Sc2TiVO6 in R3 by HSE06 hybrid DFT (remark: not the ground state) → computed largest spacing between adjacent energy levels near the Fermi level 1.615 eV, computed E_gap (HOMO-LUMO) 1.615 eV, max. atomic spin moment ms 2.223 μ_B